Within DFT (LDA), monoclinic Mo2Ir3Pt3 (#6) (remark: doubtful: it includes the strain energy of another functional's geometry) is found to have an E_form of -0.23 eV/atom.

rhombohedral ordered GaP0.2As0.6Sb0.2 (#160) was studied in GAM (remark: doubtful: it includes the strain energy of another functional's geometry), where its E_form equals -0.22 eV/atom.

Within MS2, trigonal TiMn2O6 (#162) (remark: not the ground state; doubtful: it includes the strain energy of another functional's geometry) is found to have an E_form of -2.44 eV/atom.

orthorhombic ordered Ba0.5Sr0.5Se0.25Te0.75 (#65) was studied in DFT-HSE06, where its E_form equals -2.04 eV/atom.

Within SevenNet-0 (machine-learned potential), tetragonal CoCu5Al (#107) is found to have an E_form of -0.01 eV/atom.

Within DFT-PBEsol, orthorhombic Mn3SnN (#63) is found to have an E_form of -0.15 eV/atom.

Within DFT (LDA), orthorhombic CsYbI3 (#62) (remark: doubtful: it includes the strain energy of another functional's geometry) is found to have an E_form of -1.94 eV/atom.

Within DFT-r2SCAN, hexagonal Mg6MnGa2 (#189) (remark: not the ground state) is found to have an E_form of -0.03 eV/atom.